Simulation summary

Formula & Space group & Case & Theory & Remark & Result \\
\hline
CsLiCrO4 (cesium lithium chromate) & F-43m & (111) plane strained biaxially by -1.5% & DFT-PBE & without LO-TO splitting & highest-frequency Γ mode without LO–TO splitting 927 1/cm \\
GaSbSeTe2 & - & sheet & DFT-HSE06 & - & calculated electronic band gap 1.14 eV \\
Ga2InP3 & P3m1 & -2.25% biaxial strain in the (0001) plane, other dimensions held & PET-OMAD-S (machine-learned potential) & - & strain-induced change in total energy 12.60 meV atom⁻¹; average in-plane stress (σ_xx + σ_yy)/2 (tensile > 0) -4.322 GPa \\
MgV7O12 & P1 & - & PBE+U & - & volume per atom 10.8 Å^3/atom \\